DFT results

[HSE06] Cu₂LiAu [P4/mmm]: elastic modulus C13 = 84.54 GPa, elastic modulus C33 = 137.8 GPa, elastic modulus C44 = 51.43 GPa, isotropic Poisson ratio (VRH) = 0.330, polycrystalline P-wave velocity = 3.740 km s⁻¹, transverse acoustic velocity v_T in polycrystalline form = 1.883 km s⁻¹
[PBEsol] Be4CdZn3Se8 [P3m1]: elastic modulus C13 = 37.84 GPa, elastic modulus C33 = 153.2 GPa, elastic modulus C44 = 27.67 GPa, isotropic Poisson ratio (VRH) = 0.289, polycrystalline P-wave velocity = 4.719 km s⁻¹, transverse acoustic velocity v_T in polycrystalline form = 2.570 km s⁻¹